DFT results

With LDA, we obtain for antipolar o-Hf0.25Zr0.75O2 (Pbca) with 12.5% Y cation substitution compensated by 3.12% vacancies on the O sublattice (zero stress, one Zr21Hf7Y4O62 special quasirandom structure (SQS)) a smallest pseudocubic lattice constant of 5.039 Å, a median of the three pseudocubic lattice parameters of 5.086 Å and a long-axis lattice parameter of the pseudocubic cell of 5.184 Å.